compound & system & functional & remark & result \\
\hline
amorphous SiO$_{2}$ surface with an OH density of 4.1 nm⁻² & reaction O-H* + Ru(EtCp)(dmpd) → O-Ru(EtCp)* + Hdmpd (Ru(EtCp)(dmpd) = (2,4-dimethylpentadienyl)(ethylcyclopentadienyl)ruthenium) at a full inhibitor layer of (dimethylamino)trimethylsilane (bound by SiMe3(NMe2) + H* → SiC3H9* + C2H7N; 2.8 per nm²), surface cell area 1.45 nm² & ωB97M-V//r2SCAN+rVV10 & not checked against measurements; one patch of a glass that a learned potential made; the slab has a lower form & reaction energy (from the separated reactants to the adsorbed products) 1.32 eV; reaction energy (from the separated reactants to the separated products) 1.16 eV \\
CH$_{3}$C(CH)CC(CH$_{2}$)CH$_{3}$ + O → CH$_{3}$C(CH)CC(CH)CH$_{3}$ + OH reaction with all species adsorbed on Ru(10$\bar{1}$1) & - & rev-vdW-DF2 & not checked against measurements & reaction energy (each species adsorbed separately) 0.17 eV \\
cyclo[C(CHCH)CHCHCHCHCH](ads) + O(ads) → cyclo[C(CHC)CHCHCHCHCH](ads) + OH(ads) on Mo(111) & - & rev-vdW-DF2 & not checked against measurements & reaction energy (each species adsorbed separately) 0.04 eV \\
H loss from cyclo[CH$_{2}$CH$_{2}$CH$_{2}$CH$_{2}$CH$_{2}$CH]* to the surface, giving cyclo[CH$_{2}$CH$_{2}$CH$_{2}$CH$_{2}$CHCH]* + H*, on Rh(211) & - & r2SCAN+rVV10//rev-vdW-DF2 & not checked against measurements; the slab's lower magnetic state isn't used & reaction energy (each species adsorbed separately) -0.66 eV \\
surface reaction IrF$_{6}$(ads) + AlH$_{2}$(ads) → IrF$_{5}$(ads) + AlH$_{2}$F(ads) on Ir(111) & - & rev-vdW-DF2 & this method puts whole depositions too far uphill; a bond is so stretched that an adsorbate may be little more than its pieces & reaction energy (each species adsorbed separately) -3.14 eV \\
reaction Al(CH3CH(CH2)CH3)(CH2CHCH2)* → Al(CH3CH(CH2)CH3)* + CH2CHCH2* on Al/Rh-terminated RhAl(110) & - & r2SCAN+rVV10//rev-vdW-DF2 & this method puts whole depositions too far uphill & reaction energy (each species adsorbed separately) -0.48 eV \\